Calculated properties

Si-site Al (Al_Si) in BaGeSi₃O₉ (space group P-6c2, #188) (Δμ at the growth limit of lowest defect ΔH_f) was studied in r²SCAN with HSE06 band edges (remark: further charges may be stable), where its E_form (E_F at midgap) equals 0.68 eV.